Ge3Si5 in Cmm2 was studied in GW (G₀W₀@PBEsol), where its theoretical VBM–CBM gap equals 0.7 eV.

Al2SeS in P-6m2 was studied in GGA-PBEsol, where its theoretical VBM–CBM gap equals 1.2 eV.